DFT results

According to r2SCAN+rVV10, the reaction AlCl3 → AlCl2* + Cl* on bare copper(111) (lateral cell area: 0.88 nm²) has a dTS(Al–Cl) of the bond cleaved in the reaction of 3.51 Å, a lower bound for the imaginary normal-mode frequency of the first-order saddle point of 19 cm⁻¹ and a ZPE correction to the transition-state energy, relative to the separated reactants of -0.01 eV.
At the ωB97M-V//ωB97X-D3(BJ) level, the gas-phase DEA pathway of SnH2(CO) with SnH2⁻ as the ionic fragment and CO as the neutral fragment (remark: not checked against measurements) shows an Eth (thermochemical, 0 K) of -0.75 eV.
According to r2SCAN+rVV10, the reaction Ta-O + H2O → Ta-OH + H-O of one molecule with one Ta-O bond in Ta2O5 in non-crystalline form (one site chosen for a low-lying TS, d(Ta–O) = 2.06 Å, ∠Ta–O–Ta = 139°, 5 O on the attacked Ta, 2 Ta on the leaving O) (remark: barely checked against measurements; a learned potential made the glass; other bonds change too; probably about 0.2 eV too low, to judge by coupled cluster on molecules; the search is unsure in glasses with a metal; includes the molecule's move from another atom, where it may react more easily; the attacked bond doesn't fully break) has an activation energy Ea from the lowest-energy pre-reaction state at the bond of 0.37 eV.
According to harmonic transition-state theory on RPBE//rev-vdW-DF2, the hydrogenation of hfac* by H2O* to hfacH* and OH* on Ir(211) (Hhfac: hexafluoroacetylacetone (enol), hfac: hexafluoroacetylacetonate) has a log10 of the forward rate constant in s⁻¹ at 200 °C, per site at unit coverages of 4.1, a log10 of the forward rate constant in s⁻¹ at 300 °C, per site at unit coverages of 5.3, a log10 of the forward rate constant in s⁻¹ at 400 °C, per site at unit coverages of 6.1 and a lg(k_rev/s⁻¹) at 300 °C, site-normalised, unit coverages of 6.2.
According to r2SCAN, interstitial Cu atom at an edge-type threading dislocation (a-type) in GaN (space group P63mc, No. 186) (Burgers vector 1/3⟨11-20⟩, line along [0001], glide plane (1-100), core structure: 5/7 ring, one defect per 10.4 Å of line) (remark: not checked against measurements) has an ε(0/-1) − E_VBM,bulk at the core of 1.62 eV.
According to rev-vdW-DF2, Rh(acac)(CO)2 adsorbed on Rh(111) precovered with 6.4 CH3 per nm² (1.57 nm² cell, acac: acetylacetonate) (remark: this method missed its lab check on clean surfaces) has an adsorption energy ΔE_ads (exothermic negative) of -2.52 eV and a coverage-induced change in adsorption energy from the clean surface (positive if weaker) of 0.76 eV.
According to RPBE//r2SCAN+rVV10, the reaction PH3(g) → PH2* + H* (dissociative adsorption) at the two atoms of one dimer (bare Si and bare Si) on clean Si0.5Ge0.5(001) surface with (2×1) periodicity (2.46 nm² slab cell) (remark: not checked against measurements; one random arrangement of the alloy) has an E_ads of the unreacted molecule (negative = bound) of -0.74 eV and a reaction energy from separated reactants to product of -1.66 eV.
At the transition-state theory on r2SCAN+rVV10 level, H2 adsorbed on a full inhibitor layer of acetic acid (bound by AcOH → C2H3O* + O* + ½ H2; 3.9 per nm²) on bare molybdenum(110) (A = 1.54 nm², P = 10 Pa) (remark: this method missed its lab check on layers' densities and losses) shows a log10 of the equilibrium site occupancy (fraction of sites) by the intact molecule at 250 °C, neglecting reactions of -7.4.
According to r2SCAN + SOC + Boltzmann transport with a constant relaxation time, Nb3Si (space group I-4) (r2SCAN structure) (remark: the same calculation in r2SCAN missed its lab check on Hall coefficients for a constant mean free path; a component's sign depends on the scattering that is assumed) has an ordinary low-field Hall coefficient RH for B ∥ a at 295 K (negative for electrons) of -2.23 ×10⁻¹⁰ m³/C, a 295 K low-field ordinary Hall coefficient (B along c, electrons negative, holes positive) of 6.24 ×10⁻¹⁰ m³/C and an ordinary RH at 295 K (low-field limit, directional average, negative if electron-like) of 0.590 ×10⁻¹⁰ m³/C.
According to optB88-vdW//r2SCAN+rVV10, the reaction C3H9Si* + H2 → C3H10Si + H* at a full inhibitor layer of hexamethyldisilazane (bound by SiMe3(NHSiMe3) + H* → SiC3H9* + SiC3H11N; 0.7 per nm²) on methylated amorphous SiO2 (a model of SiOCH), with 2.8 Si-CH3 and 1.4 OH per nm² (1.45 nm² cell) (remark: r2SCAN+rVV10 missed its lab check on layers' densities and losses; one patch of a glass that a learned potential made; the slab may have a lower form) has a transition-state energy relative to the adsorbed state of 2.64 eV, a saddle-point energy relative to the isolated reactants of 2.53 eV, a reaction energy from the separated reactants to the adsorbed products of 0.87 eV, a ΔE, separated reactants → separated products of 1.50 eV and a ΔE_des (gaseous product) of 0.63 eV.
According to ωB97M-V//r2SCAN+rVV10, the reaction Zr* + F* + HCl(g) → ZrCl* + HF(g) at a top Zr atom (originally bonded to 6 F) on β-ZrF4(100) (1.54 nm² cell) (remark: not checked against measurements) has a reaction energy of ligand uptake of 0.27 eV.
According to HISS, V_N near the SiO2/Si3N4 interface (d = 4.6 Å from interface 1 into a-Si3N4, local coordination 3 × Si) (remark: one site in one model; not converged with the cell's size; the same calculation in HSE06 missed its lab check) has a Fermi level above the amorphous Si3N4 VBM at which charge states +1 and 0 have equal formation energy of 3.46 eV.
According to RPBE ΔSCF on r2SCAN+rVV10 geometries, a C atom (in C2H5; bonded to 2 H and C, and to 2 Ru of the surface; one of 2 alike) of reacted GaEt3 (split into C2H5Ga (on Al and Ru) and 2 × C2H5 (on Ru)) on bare RuAl(110) (coverage 1.00 per nm²) (remark: not checked against measurements; other products may be lower) has a core-level C 1s binding-energy shift (relative to C bonded to 2 H, C and Ga in gaseous GaEt3, after adding the adsorbate-free surface's work function) of -0.06 eV.
According to r2SCAN with semicore states, an O atom (bonded to 2 Ga and 1 Zn at 1.85 to 2.13 Å) in amorphous mixed oxide of indium, gallium and zinc in the atomic proportions 2:2:1 (defect-free, melt-quenched sample 5) (remark: such values missed their lab check; a learned potential made the glass) has a ¹⁷O quadrupole coupling C_Q (eQV_zz/h) of 5.41 MHz.
According to LDA, Ge-doped polar orthorhombic (Pca2_1) Hf0.5Zr0.5O2 with Ge on 6.25% of the cation sites and uncompensated vacancies on 3.12% of the O sites (no applied stress, Hf15Zr15Ge2O62 quasirandom supercell (one configuration), homogeneous reversal via polar-spacer layer interchange) (remark: the same calculation in r2SCAN+rVV10 missed its lab check; real films switch at far lower fields) has an intrinsic coercive field from the maximum slope of the switching path, forward of 10.0 MV/cm and an ideal coercive field from the steepest point of the switching energy profile, backward of 4.1 MV/cm.
At the r2SCAN+rVV10 level, a short-circuited SrIrO3/PbTiO3/SrIrO3 (001) capacitor with a tetragonal P4mm film and SrO-terminated electrodes (monodomain ferroelectric of 17 cation planes with TiO2 terminations, cubic-perovskite-type SrIrO3 epitaxially strained to it, atomically sharp interfaces) (remark: this method missed its lab check; carriers spilled into the film in r2SCAN+rVV10, so barriers and fields reflect a pinned band edge, not the interface; includes any change in the interface's bonding) shows a change in electron Schottky barrier height on polarization reversal (P away from minus toward the electrode) of 1.50 eV, an electron barrier change ΔΦn upon switching, scaled to the thick-film limit (polarization away from the electrode minus toward it) of 2.64 eV and an effective electrode screening length (λ_eff) of 0.127 Å.
At the a collision-limit estimate on r2SCAN-D4//PBE0-D3(BJ) level, the gas-phase reaction GeMe3 → GeMe2 + Me (remark: not checked against measurements; a structure keeps a stray imaginary mode) shows a log10 k∞ (s⁻¹), upper bound, 200 °C of -4.7, a log10 k∞ (s⁻¹), upper bound, 300 °C of -0.8 and a log10 k∞ (s⁻¹), upper bound, 400 °C of 1.9.
According to RPBE + transition-state theory with r2SCAN vibrations, NiSi (space group Pnma, No. 62) (exactly stoichiometric) (remark: the same calculation in r2SCAN missed its lab check on diffusion in compounds; a lower path may exist) has an activation energy for net-transport (non-tracer) diffusion of Ni along the c axis at 300 °C of 3.04 eV, a base-10 logarithm of the net-transport diffusion coefficient of nickel along [001], as distinct from its tracer value, in cm²/s at 100 °C of -40.3, a base-10 logarithm of the net-transport diffusion coefficient of nickel along [001], as distinct from its tracer value, in cm²/s at 300 °C of -26.0 and a base-10 logarithm of the net-transport diffusion coefficient of nickel along [001], as distinct from its tracer value, in cm²/s at 400 °C of -22.0.
At the scalar-relativistic ωB97M-V level, an isolated neutral Te–Xe atom pair (lowest state found, E(AB) − E(A) − E(B)) (remark: not checked against measurements) shows an interaction energy at a separation of 3.75 Å of -0.018 eV.
According to r2SCAN+rVV10, La–Si co-doped polar o-phase Hf0.5Zr0.5O2 (Pca2_1) with La on 6.25% and Si on 3.12% of cation sites, compensated by vacancies on 1.56% of O sites (no applied stress, one SQS realization with cell contents Zr15Hf14La2SiO63) has an effective number of nearest neighbors of La of 6.9, a mean bond distance of La to its bonded neighbours of 2.395 Å, an effective number of nearest neighbors of Hf of 6.5, a mean bond distance of Hf to its bonded neighbours of 2.126 Å, an effective number of nearest neighbors of Zr of 6.6 and a mean bond distance of Zr to its bonded neighbours of 2.144 Å.
At the PBEsol level, an isolated 0.42 nm thick (110) slab of Pt (space group Fm-3m, No. 225) (3 monolayers) shows a maximum atomic magnetic moment of 0.49 Bohr magnetons, a min. on-site moment μ_min (negative if antiparallel to μ_max) of 0.18 Bohr magnetons and a Σμ_i over all atoms in the 3-atom cell of 1.16 Bohr magnetons.
At the scalar-relativistic MP2 level, an isolated pair of neutral Br and Te atoms (lowest electronic state found, relative to the separate atoms) (remark: not checked against measurements) shows an interaction energy at a separation of 2 Å of 0.355 eV, an interaction energy at a separation of 2.2 Å of -1.775 eV and an interaction energy at a separation of 2.4 Å of -2.360 eV.
At the B2GP-PLYP-D3(BJ)//ωB97X-D3(BJ) level, the gas-phase dissociation 4-MeC6H4NH2 → C7H7 (SMILES Cc1cc[c]cc1) + NH2 (parent molecule: 4-methylaniline) (remark: not checked against measurements) shows a bond strength (BDE, 0 K) of 4.44 eV.
According to B2GP-PLYP-D3(BJ)//ωB97X-D3(BJ), the gas-phase dissociative ionization e⁻ + ReCl5 → ReCl4⁺ + Cl + 2 e⁻ (remark: not checked against measurements) has an Eth (thermochemical, 0 K) of 10.86 eV.